DFT results

Fe$_3$Ir [P6$_3$/mmc], -1.5% (0001) biaxial strain
functional: vdW-DF-cx
near-Fermi-level density of states (DOS, window half-width ≈ 0.2 eV): 1.183 states/eV per atom

Au1 Hf3 N1 [Pm-3m], +1% equibiaxial strain in (110)
functional: rVV10
near-Fermi-level density of states (DOS, window half-width ≈ 0.2 eV): 0.574 states/eV per atom
strain-induced change in total energy: 2.986 meV atom⁻¹
average in-plane stress (tensile positive): 2.718 GPa

NbMn2Te6 [C2/m]
functional: r2SCAN+rVV10
near-Fermi-level density of states (DOS, window half-width ≈ 0.2 eV): 0.587 states/eV per atom
degree of spin polarisation around E$_F$: 5.33 %
largest local spin magnetic moment μ$_{spin}$: 3.347 μB

Bi$_2$O$_2$Te (bismuth oxytelluride) [I4/mmm], sheared by +4.5% between the [100] and [001] axes
functional: PBEsol
near-Fermi-level density of states (DOS, window half-width ≈ 0.2 eV): 0.055 states/eV per atom
strain-induced change in total energy: 4.083 meV atom⁻¹
shear stress component: 1.457 GPa

Mg$_3$La$_3$NiPd$_2$ [P$\bar{6}$2m]
functional: HSE06
near-Fermi-level density of states (DOS, window half-width ≈ 0.2 eV): 0.614 states/eV per atom

HfNbLiCuSn$_4$ [Pmm2], with the lattice vectors of HfZrLiCuSn$_4$
functional: PBEsol
near-Fermi-level density of states (DOS, window half-width ≈ 0.2 eV): 0.278 states/eV per atom

Bi$_3$Se$_4$ [R$\bar{3}$m], -2% (0001) biaxial strain
functional: TPSS
near-Fermi-level density of states (DOS, window half-width ≈ 0.2 eV): 0.387 states/eV per atom

MoIrAu [P2$_1$/m]
functional: vdW-DF-C09
near-Fermi-level density of states (DOS, window half-width ≈ 0.2 eV): 0.649 states/eV per atom

Ti$_2$BAs [Cmcm], with the lattice vectors of Zr$_2$BAs
functional: LDA
near-Fermi-level density of states (DOS, window half-width ≈ 0.2 eV): 0.577 states/eV per atom

NiPd$_3$ [P4/nmm]
functional: WC
near-Fermi-level density of states (DOS, window half-width ≈ 0.2 eV): 1.850 states/eV per atom
degree of spin polarisation around E$_F$: -24.76 %
largest local spin magnetic moment μ$_{spin}$: 0.749 μB

Hf$_5$TaAg$_2$ [P$\bar{4}$m2], +2.4% strain applied along the [001] axis
functional: mBEEF
near-Fermi-level density of states (DOS, window half-width ≈ 0.2 eV): 0.922 states/eV per atom

IrSn$_2$ [Fm$\bar{3}$m], +0.8% (001) biaxial strain
functional: LDA
near-Fermi-level density of states (DOS, window half-width ≈ 0.2 eV): 0.465 states/eV per atom
⟨v$_F$⟩: 7.197 10⁵ m/s

Au2Cu3NiGa2 [Amm2]
functional: r2SCAN+rVV10
near-Fermi-level density of states (DOS, window half-width ≈ 0.2 eV): 0.338 states/eV per atom

Ru$_3$PtNiAl$_5$ [P4mm]
functional: r2SCAN
near-Fermi-level density of states (DOS, window half-width ≈ 0.2 eV): 0.380 states/eV per atom
G$_{Hill}$: 106.3 GPa
VRH-averaged elastic modulus E: 272.3 GPa
elastic tensor component C$_{11}$: 311.6 GPa
elastic tensor component C$_{12}$: 171.4 GPa
elastic tensor component C$_{13}$: 132.8 GPa

TiCoNi$_2$Al$_4$ [P4/mmm]
functional: PBEsol
near-Fermi-level density of states (DOS, window half-width ≈ 0.2 eV): 0.539 states/eV per atom

1T-platinum diselenide
functional: r2SCAN+D3(BJ)
near-Fermi-level density of states (DOS, window half-width ≈ 0.2 eV): 0.159 states/eV per atom
⟨v$_F$⟩: 3.381 10⁵ m/s

IrGe [P6$_3$mc]
functional: r2SCAN
near-Fermi-level density of states (DOS, window half-width ≈ 0.2 eV): 0.508 states/eV per atom
⟨v$_F$⟩: 5.981 10⁵ m/s
total-energy difference E − E_Pnma: 526.4 meV atom⁻¹

V$_2$MoS$_4$Se$_2$ [P$\bar{6}$m2]
functional: rev-vdW-DF2
near-Fermi-level density of states (DOS, window half-width ≈ 0.2 eV): 0.512 states/eV per atom
degree of spin polarisation around E$_F$: -38.19 %
largest local spin magnetic moment μ$_{spin}$: 0.676 μB

Sc2Cu2Ga [P4/mbm], +2.4% uniaxial strain along [110], other dimensions held
functional: PBEsol
remark: doubtful
near-Fermi-level density of states (DOS, window half-width ≈ 0.2 eV): 0.725 states/eV per atom
strain-induced change in total energy: 4.315 meV atom⁻¹

TiMo$_4$Ge$_3$ [I4/mmm], with the lattice vectors of TiRu$_4$Ge$_3$
functional: PBEsol
near-Fermi-level density of states (DOS, window half-width ≈ 0.2 eV): 0.915 states/eV per atom
G$_{Hill}$: 74.09 GPa
VRH-averaged elastic modulus E: 205.4 GPa
elastic tensor component C$_{11}$: 469.0 GPa
elastic tensor component C$_{12}$: 145.2 GPa
elastic tensor component C$_{13}$: 286.5 GPa

Fe$_3$C (iron carbide) [P6$_3$22], -1.5% (0001) biaxial strain
functional: MS0
near-Fermi-level density of states (DOS, window half-width ≈ 0.2 eV): 0.586 states/eV per atom
degree of spin polarisation around E$_F$: -28.03 %
largest local spin magnetic moment μ$_{spin}$: 2.173 μB

La$_2$PtAs$_2$ [P6$_3$/mmc], (0001) biaxial strain, ε$_∥$ = +3%, ε$_⊥$ = 0
functional: HSE06
near-Fermi-level density of states (DOS, window half-width ≈ 0.2 eV): 0.047 states/eV per atom

CuMn$_2$Se$_4$ [C2/m]
functional: r2SCAN
near-Fermi-level density of states (DOS, window half-width ≈ 0.2 eV): 0.378 states/eV per atom
degree of spin polarisation around E$_F$: 92.48 %
largest local spin magnetic moment μ$_{spin}$: 3.886 μB

Ni$_3$C (nickel carbide) [P6$_3$22], +0.75% (10$\bar{1}$0) biaxial strain
functional: LDA
near-Fermi-level density of states (DOS, window half-width ≈ 0.2 eV): 0.647 states/eV per atom

BaNbF6 [Fm-3m], on the lattice of SrNbF6
functional: WC
remark: doubtful: the average over energy may be far from the value at the Fermi level itself, and can even change the other way
near-Fermi-level density of states (DOS, window half-width ≈ 0.2 eV): 1.623 states/eV per atom

Ni$_8$Zn [I4/mmm], -2% strain applied along the [110] axis
functional: SOGGA
near-Fermi-level density of states (DOS, window half-width ≈ 0.2 eV): 1.568 states/eV per atom
degree of spin polarisation around E$_F$: -69.24 %
largest local spin magnetic moment μ$_{spin}$: 0.492 μB

tetragonal tungsten monoboride, uniaxially strained by +4.5% along [100], zero transverse strain
functional: r2SCAN
near-Fermi-level density of states (DOS, window half-width ≈ 0.2 eV): 0.301 states/eV per atom
strain-induced change in total energy: 34.26 meV atom⁻¹
stress along the uniaxial loading direction (positive for tension): 22.54 GPa

AlScPt$_2$Ga$_2$ [P$\bar{3}$m1], with the lattice vectors of MgScPt$_2$Ga$_2$
functional: r2SCAN-L
near-Fermi-level density of states (DOS, window half-width ≈ 0.2 eV): 0.418 states/eV per atom

CrIr3 [Pm-3m]
functional: AM05
near-Fermi-level density of states (DOS, window half-width ≈ 0.2 eV): 0.711 states/eV per atom
⟨v$_F$⟩: 5.794 10⁵ m/s
degree of spin polarisation around E$_F$: 38.69 %
largest local spin magnetic moment μ$_{spin}$: 1.554 μB

YAgCuPb [F$\bar{4}$3m]
functional: HSE06
near-Fermi-level density of states (DOS, window half-width ≈ 0.2 eV): 0.261 states/eV per atom
⟨v$_F$⟩: 10.26 10⁵ m/s

FeB$_2$ (iron diboride) [Pmmn]
functional: r2SCAN
near-Fermi-level density of states (DOS, window half-width ≈ 0.2 eV): 0.249 states/eV per atom

TiFePb2O6 [Fm-3m]
functional: TM
near-Fermi-level density of states (DOS, window half-width ≈ 0.2 eV): 0.369 states/eV per atom
degree of spin polarisation around E$_F$: -99.70 %
largest local spin magnetic moment μ$_{spin}$: 1.549 μB